Simulation summary

a-In–Ga–Zn–O with cation ratio In:Ga:Zn = 3:1:2, In atom (bonded to 5 O at 2.04 to 2.64 Å), no defects, quench #5
functional: LAK on r2SCAN geometries
remark: such values missed their lab check, which had only other elements; a learned potential made the glass; the sign means little, as η is near 1
¹¹⁵In NMR quadrupolar coupling parameter C_Q: -298 MHz

MnP-type NiSi in Pnma, Co on Ni's site next to a vacancy of Ni, in the lowest form on its migration path
functional: RPBE
remark: a rival form or path lies close; not checked against measurements
defect relaxation volume: -5.7 Å³